Calculated properties

| formula | space group | theory | E_surf [J/m^2] |
|---|---|---|---|
| (02-21) Li24CuZn7P4 surface | P3m1 | r2SCAN | 0.63 |